DFT results

compound	symmetry	theory	heat of formation [eV per atom]
Pd3Ir2PtGe3	Pm	PET-OMat-S (machine-learned potential)	-0.3